Computed values

Task: estimate the HSE result for manganese-doped wurtzite ZnO (16.7% of cation sites) (no applied stress, one SQS realization with cell contents Zn40Mn8O48) (remark: not checked against measurements).
Answer: clamped static relative permittivity perpendicular to the c axis 8.24 and static dielectric constant parallel to c at constant strain, ε_∥^S 9.19

Q: What does r²SCAN give for w-Zn0.67Mg0.33O with 8.33% Sc and 4.17% compensating vacancies on the cation sublattice (no applied stress, one SQS realization with cell contents Zn26Mg16Sc4O48) (remark: not checked against measurements)?
A: The clamped static relative permittivity perpendicular to the c axis is 7.44 and the static dielectric constant parallel to c at constant strain, ε_∥^S is 11.40.